{"compound": "Y3Ru2Zn9", "space_group": "Immm", "method": "r2SCAN", "11 component of the elastic stiffness tensor in Voigt notation [GPa]": 175, "12 component of the elastic stiffness tensor in Voigt notation [GPa]": 52.2, "13 component of the elastic stiffness tensor in Voigt notation [GPa]": 72.4, "22 component of the elastic stiffness tensor in Voigt notation [GPa]": 136, "23 component of the elastic stiffness tensor in Voigt notation [GPa]": 72.0, "33 component of the elastic stiffness tensor in Voigt notation [GPa]": 138}
{"compound": "V3Rh5", "space_group": "Amm2", "method": "r2SCAN", "11 component of the elastic stiffness tensor in Voigt notation [GPa]": 472, "12 component of the elastic stiffness tensor in Voigt notation [GPa]": 147, "13 component of the elastic stiffness tensor in Voigt notation [GPa]": 167, "22 component of the elastic stiffness tensor in Voigt notation [GPa]": 453, "23 component of the elastic stiffness tensor in Voigt notation [GPa]": 152, "33 component of the elastic stiffness tensor in Voigt notation [GPa]": 423}
{"compound": "Ti2Ta3W", "space_group": "P-1", "method": "r2SCAN", "45 component of the elastic stiffness tensor in Voigt notation [GPa]": 4.0, "46 component of the elastic stiffness tensor in Voigt notation [GPa]": -3.1, "56 component of the elastic stiffness tensor in Voigt notation [GPa]": -6.0}
{"compound": "CaTa2Ru3", "space_group": "P4/mmm", "method": "r2SCAN", "11 component of the elastic stiffness tensor in Voigt notation [GPa]": 335, "12 component of the elastic stiffness tensor in Voigt notation [GPa]": 97.1, "13 component of the elastic stiffness tensor in Voigt notation [GPa]": 75.6, "33 component of the elastic stiffness tensor in Voigt notation [GPa]": 227, "44 component of the elastic stiffness tensor in Voigt notation [GPa]": 68.2, "66 component of the elastic stiffness tensor in Voigt notation [GPa]": 86.6}
{"compound": "Ca3Rh2Ga4", "space_group": "C2/m", "method": "r2SCAN", "44 component of the elastic stiffness tensor in Voigt notation [GPa]": 32.6, "55 component of the elastic stiffness tensor in Voigt notation [GPa]": 18.1, "66 component of the elastic stiffness tensor in Voigt notation [GPa]": 40.9, "15 component of the elastic stiffness tensor in Voigt notation [GPa]": 7.6, "25 component of the elastic stiffness tensor in Voigt notation [GPa]": -7.8, "35 component of the elastic stiffness tensor in Voigt notation [GPa]": -6.0}
{"compound": "ZrRh7", "space_group": "Fm-3m", "method": "r2SCAN", "11 component of the elastic stiffness tensor in Voigt notation [GPa]": 381, "12 component of the elastic stiffness tensor in Voigt notation [GPa]": 188, "44 component of the elastic stiffness tensor in Voigt notation [GPa]": 172}
{"compound": "MnAu4Zn5", "space_group": "P4/mmm", "method": "r2SCAN", "11 component of the elastic stiffness tensor in Voigt notation [GPa]": 126, "12 component of the elastic stiffness tensor in Voigt notation [GPa]": 124, "13 component of the elastic stiffness tensor in Voigt notation [GPa]": 114, "33 component of the elastic stiffness tensor in Voigt notation [GPa]": 167, "44 component of the elastic stiffness tensor in Voigt notation [GPa]": 55.8, "66 component of the elastic stiffness tensor in Voigt notation [GPa]": 62.7}
{"compound": "Ba3BiSb2O9", "space_group": "P-3m1", "method": "r2SCAN", "11 component of the elastic stiffness tensor in Voigt notation [GPa]": 220, "12 component of the elastic stiffness tensor in Voigt notation [GPa]": 87.3, "13 component of the elastic stiffness tensor in Voigt notation [GPa]": 91.5, "33 component of the elastic stiffness tensor in Voigt notation [GPa]": 192, "44 component of the elastic stiffness tensor in Voigt notation [GPa]": 77.1, "14 component of the elastic stiffness tensor in Voigt notation [GPa]": -14.6}
{"compound": "Cu8ZnAl2", "space_group": "P-1", "method": "r2SCAN", "24 component of the elastic stiffness tensor in Voigt notation [GPa]": -8.8, "25 component of the elastic stiffness tensor in Voigt notation [GPa]": 10.1, "26 component of the elastic stiffness tensor in Voigt notation [GPa]": 39.3, "34 component of the elastic stiffness tensor in Voigt notation [GPa]": 21.9, "35 component of the elastic stiffness tensor in Voigt notation [GPa]": 25.6, "36 component of the elastic stiffness tensor in Voigt notation [GPa]": -21.9}
{"compound": "CaAl2I8", "space_group": "C2/m", "method": "r²SCAN+rVV10", "46 component of the elastic stiffness tensor in Voigt notation [GPa]": -1.3}
{"compound": "BaPtIn2Ge", "space_group": "I4mm", "method": "r2SCAN", "11 component of the elastic stiffness tensor in Voigt notation [GPa]": 102, "12 component of the elastic stiffness tensor in Voigt notation [GPa]": 34.6, "13 component of the elastic stiffness tensor in Voigt notation [GPa]": 53.9, "33 component of the elastic stiffness tensor in Voigt notation [GPa]": 115, "44 component of the elastic stiffness tensor in Voigt notation [GPa]": 30.8, "66 component of the elastic stiffness tensor in Voigt notation [GPa]": 31.2}
{"compound": "zincblende InP", "space_group": "F-43m", "method": "r²SCAN+rVV10", "11 component of the elastic stiffness tensor in Voigt notation [GPa]": 99.7, "12 component of the elastic stiffness tensor in Voigt notation [GPa]": 56.2, "44 component of the elastic stiffness tensor in Voigt notation [GPa]": 45.7, "expt.": "C11 102.2 GPa (zinc-blende, single crystal, 298 K, average of three measurements, ultrasound velocity), C12 57.6 GPa (cubic ZnS structure), C44 46 GPa (cubic ZnS structure)"}
{"compound": "C26H6F10N2", "space_group": "P-1", "method": "r²SCAN+rVV10", "45 component of the elastic stiffness tensor in Voigt notation [GPa]": 1.5, "46 component of the elastic stiffness tensor in Voigt notation [GPa]": -2.4, "56 component of the elastic stiffness tensor in Voigt notation [GPa]": -0.1}
{"compound": "YTa3O9", "space_group": "P1", "method": "r2SCAN", "44 component of the elastic stiffness tensor in Voigt notation [GPa]": 54.0, "55 component of the elastic stiffness tensor in Voigt notation [GPa]": 54.7, "66 component of the elastic stiffness tensor in Voigt notation [GPa]": 116, "14 component of the elastic stiffness tensor in Voigt notation [GPa]": 5.4, "15 component of the elastic stiffness tensor in Voigt notation [GPa]": 1.0, "16 component of the elastic stiffness tensor in Voigt notation [GPa]": 8.0}
{"compound": "Ba2Au7Ge", "space_group": "P-4m2", "method": "r2SCAN", "11 component of the elastic stiffness tensor in Voigt notation [GPa]": 87.4, "12 component of the elastic stiffness tensor in Voigt notation [GPa]": 58.7, "13 component of the elastic stiffness tensor in Voigt notation [GPa]": 73.3, "33 component of the elastic stiffness tensor in Voigt notation [GPa]": 94.5, "44 component of the elastic stiffness tensor in Voigt notation [GPa]": 16.3, "66 component of the elastic stiffness tensor in Voigt notation [GPa]": 3.8}
{"compound": "Mg6AgIn", "space_group": "P-6m2", "method": "r2SCAN", "11 component of the elastic stiffness tensor in Voigt notation [GPa]": 78.6, "12 component of the elastic stiffness tensor in Voigt notation [GPa]": 30.6, "13 component of the elastic stiffness tensor in Voigt notation [GPa]": 34.1, "33 component of the elastic stiffness tensor in Voigt notation [GPa]": 82.2, "44 component of the elastic stiffness tensor in Voigt notation [GPa]": 28.7}
{"compound": "V12Ga3Sn", "space_group": "Pmmm", "method": "r2SCAN", "11 component of the elastic stiffness tensor in Voigt notation [GPa]": 247, "12 component of the elastic stiffness tensor in Voigt notation [GPa]": 74.9, "13 component of the elastic stiffness tensor in Voigt notation [GPa]": 94.8, "22 component of the elastic stiffness tensor in Voigt notation [GPa]": 230, "23 component of the elastic stiffness tensor in Voigt notation [GPa]": 82.5, "33 component of the elastic stiffness tensor in Voigt notation [GPa]": 234}
{"compound": "C4H4BrN2O3Rb", "space_group": "P2_1/c", "method": "r²SCAN+rVV10", "46 component of the elastic stiffness tensor in Voigt notation [GPa]": -1.7}
{"compound": "C8H7BaNO5", "space_group": "P-1", "method": "r²SCAN+rVV10", "11 component of the elastic stiffness tensor in Voigt notation [GPa]": 28.8, "12 component of the elastic stiffness tensor in Voigt notation [GPa]": 22.8, "13 component of the elastic stiffness tensor in Voigt notation [GPa]": 20.5, "22 component of the elastic stiffness tensor in Voigt notation [GPa]": 77.7, "23 component of the elastic stiffness tensor in Voigt notation [GPa]": 24.7, "33 component of the elastic stiffness tensor in Voigt notation [GPa]": 89.8}
{"compound": "Pd3Te8", "space_group": "R-3", "method": "r²SCAN+rVV10", "11 component of the elastic stiffness tensor in Voigt notation [GPa]": 103, "12 component of the elastic stiffness tensor in Voigt notation [GPa]": 46.9, "13 component of the elastic stiffness tensor in Voigt notation [GPa]": 53.2, "33 component of the elastic stiffness tensor in Voigt notation [GPa]": 126, "44 component of the elastic stiffness tensor in Voigt notation [GPa]": 34.7, "14 component of the elastic stiffness tensor in Voigt notation [GPa]": -0.1}
{"compound": "Ca5Zn4In", "space_group": "P4/mmm", "method": "r2SCAN", "11 component of the elastic stiffness tensor in Voigt notation [GPa]": 56.7, "12 component of the elastic stiffness tensor in Voigt notation [GPa]": 25.1, "13 component of the elastic stiffness tensor in Voigt notation [GPa]": 28.4, "33 component of the elastic stiffness tensor in Voigt notation [GPa]": 56.2, "44 component of the elastic stiffness tensor in Voigt notation [GPa]": 35.8, "66 component of the elastic stiffness tensor in Voigt notation [GPa]": 35.2}
{"compound": "KFeCl4", "space_group": "Pnna", "method": "r²SCAN+U+rVV10", "11 component of the elastic stiffness tensor in Voigt notation [GPa]": 30.4, "12 component of the elastic stiffness tensor in Voigt notation [GPa]": 12.6, "13 component of the elastic stiffness tensor in Voigt notation [GPa]": 8.8, "22 component of the elastic stiffness tensor in Voigt notation [GPa]": 20.2, "23 component of the elastic stiffness tensor in Voigt notation [GPa]": 6.3, "33 component of the elastic stiffness tensor in Voigt notation [GPa]": 26.9}
{"compound": "NbMn4P2", "space_group": "P4_2/mnm", "method": "r2SCAN", "11 component of the elastic stiffness tensor in Voigt notation [GPa]": 255, "12 component of the elastic stiffness tensor in Voigt notation [GPa]": 143, "13 component of the elastic stiffness tensor in Voigt notation [GPa]": 73.7, "33 component of the elastic stiffness tensor in Voigt notation [GPa]": 289, "44 component of the elastic stiffness tensor in Voigt notation [GPa]": 91.8, "66 component of the elastic stiffness tensor in Voigt notation [GPa]": 125}
{"compound": "BiMnVO5", "space_group": "P-1", "method": "r²SCAN+U", "44 component of the elastic stiffness tensor in Voigt notation [GPa]": 32.9, "55 component of the elastic stiffness tensor in Voigt notation [GPa]": 40.5, "66 component of the elastic stiffness tensor in Voigt notation [GPa]": 28.7, "14 component of the elastic stiffness tensor in Voigt notation [GPa]": 1.4, "15 component of the elastic stiffness tensor in Voigt notation [GPa]": -2.9, "16 component of the elastic stiffness tensor in Voigt notation [GPa]": 8.7}
{"compound": "Mg3Zn2In2", "space_group": "C2/m", "method": "r2SCAN", "11 component of the elastic stiffness tensor in Voigt notation [GPa]": 75.8, "12 component of the elastic stiffness tensor in Voigt notation [GPa]": 34.2, "13 component of the elastic stiffness tensor in Voigt notation [GPa]": 30.6, "22 component of the elastic stiffness tensor in Voigt notation [GPa]": 87.8, "23 component of the elastic stiffness tensor in Voigt notation [GPa]": 36.8, "33 component of the elastic stiffness tensor in Voigt notation [GPa]": 77.7}
{"compound": "Sr2F5", "space_group": "Ibam", "method": "r2SCAN", "44 component of the elastic stiffness tensor in Voigt notation [GPa]": 36.5, "55 component of the elastic stiffness tensor in Voigt notation [GPa]": 41.0, "66 component of the elastic stiffness tensor in Voigt notation [GPa]": 32.7}
{"compound": "Rb2Co(H2P2O7)2·2H2O", "space_group": "P-1", "method": "r²SCAN+U", "24 component of the elastic stiffness tensor in Voigt notation [GPa]": 3.0, "25 component of the elastic stiffness tensor in Voigt notation [GPa]": 3.5, "26 component of the elastic stiffness tensor in Voigt notation [GPa]": -3.7, "34 component of the elastic stiffness tensor in Voigt notation [GPa]": 5.3, "35 component of the elastic stiffness tensor in Voigt notation [GPa]": 4.9, "36 component of the elastic stiffness tensor in Voigt notation [GPa]": 2.0}
{"compound": "FeAsP", "space_group": "Pmn2_1", "method": "r2SCAN", "44 component of the elastic stiffness tensor in Voigt notation [GPa]": 184, "55 component of the elastic stiffness tensor in Voigt notation [GPa]": 99.3, "66 component of the elastic stiffness tensor in Voigt notation [GPa]": 177}
{"compound": "KSrPO4", "space_group": "Pnma", "method": "r2SCAN", "44 component of the elastic stiffness tensor in Voigt notation [GPa]": 15.8, "55 component of the elastic stiffness tensor in Voigt notation [GPa]": 36.9, "66 component of the elastic stiffness tensor in Voigt notation [GPa]": 39.6}
{"compound": "Zr5Sb4", "space_group": "P6_3/mcm", "method": "r2SCAN", "11 component of the elastic stiffness tensor in Voigt notation [GPa]": 179, "12 component of the elastic stiffness tensor in Voigt notation [GPa]": 97.5, "13 component of the elastic stiffness tensor in Voigt notation [GPa]": 66.0, "33 component of the elastic stiffness tensor in Voigt notation [GPa]": 200, "44 component of the elastic stiffness tensor in Voigt notation [GPa]": 54.3}
{"compound": "CaTi2WO8", "space_group": "C2/m", "method": "r2SCAN", "44 component of the elastic stiffness tensor in Voigt notation [GPa]": 115, "55 component of the elastic stiffness tensor in Voigt notation [GPa]": 56.0, "66 component of the elastic stiffness tensor in Voigt notation [GPa]": 45.4, "15 component of the elastic stiffness tensor in Voigt notation [GPa]": 41.4, "25 component of the elastic stiffness tensor in Voigt notation [GPa]": -30.0, "35 component of the elastic stiffness tensor in Voigt notation [GPa]": 13.5}
{"compound": "ZrNb2Si2", "space_group": "P4/mbm", "method": "r2SCAN", "11 component of the elastic stiffness tensor in Voigt notation [GPa]": 366, "12 component of the elastic stiffness tensor in Voigt notation [GPa]": 89.6, "13 component of the elastic stiffness tensor in Voigt notation [GPa]": 103, "33 component of the elastic stiffness tensor in Voigt notation [GPa]": 304, "44 component of the elastic stiffness tensor in Voigt notation [GPa]": 125, "66 component of the elastic stiffness tensor in Voigt notation [GPa]": 114}